Simulation summary

With r2SCAN, we obtain for BiPdPtO6 (space group P-31c) a mean Bader effective charge QB of Bi of 2.22 e, a mean Bader effective charge QB of Pd of 1.54 e, a mean Bader effective charge QB of Pt of 1.74 e and a mean Bader effective charge QB of O of -0.92 e. Calculations on YRhO3 (yttrium rhodium oxide) (space group No. 62) with r2SCAN yield a formation energy relative to the convex hull of 0.0 meV/atom, a cohesion energy of 6.06 eV/atom and a crystallographic density Dx of 6.99 g cm⁻³. Calculations on the V-Mn-Ga compound V5Mn4Ga (space group No. 123) with r2SCAN yield a largest sphere-integrated spin magnetic moment of 2.77 μ_B. Calculations on perovskite TiMnO3 with HSE06 yield a max abs(m) in Mn atomic spheres of 4.20 μ_B. In the lab, TiMnO3 (trigonal, R-3) shows an ordered moment of 4.55 μB (for Mn, 4.2 K). Calculations on Ga5Sn (space group Immm) with r2SCAN yield a reflectance (λ = 450 nm) of 90 %, a reflectance (λ = 550 nm) of 90 %, a reflectance (λ = 633 nm) of 88 % and a reflectance (λ = 650 nm) of 88 %. With r2SCAN, we obtain for the Mn-Pd-Zn compound MnPd4Zn5 (space group No. 123) a maximum ρλ over the transport axes of 24.5 ×10⁻¹⁶ Ω m². Calculations on ScN2H5F2 (space group No. 14) with r2SCAN+rVV10 shifted to the HSE06 gap yield a 589 nm refractive index along an indicatrix axis inclined at 17° to a of 1.58, a refractive index at 56° from [001] at a wavelength of 589 nm of 1.60 and a refractive index at 589 nm for light polarized along b of 1.60. Calculations on Ni3OF5 (space group P1) with r2SCAN+U yield a formation energy relative to the convex hull of 68 meV/atom and a crystallographic density Dx of 4.81 g cm⁻³. With r2SCAN, we obtain for the Nb-Fe-Ga compound NbFeGa (space group No. 74) a number of 4p electrons per gallium atom in filled states of 2.5 and a gallium 4p band centre (filled states only, Fermi level at zero) of -3.51 eV. With r2SCAN+U, we obtain for Mn2InTaO6 (manganese indium tantalum oxide) (space group No. 146) an effective mass of conduction electrons within the a–b plane of 0.39 m_0 and an electron effective mass along the c axis of 0.68 m_0. Calculations on SrPa2S6 (strontium protactinium sulfide) (space group No. 162) with HSE06 yield a calculated bandgap of 2.92 eV. With r2SCAN, we obtain for Ca3Th2PuN6 (calcium thorium plutonium nitride) (space group No. 12) a DOS effective mass md* of the conduction band of 8.5 m_0, an effective conduction band density of states (300 K) of 6.2e+20 cm^-3, a separation between the lowest conduction band and the next one of the same spin of 0.06 eV, an effective mass (holes) of 2.3 m_0, a density-of-states mass md* for holes of 2.9 m_0 and a hole effective density of states (Nv) at 300 K of 1.3e+20 cm^-3.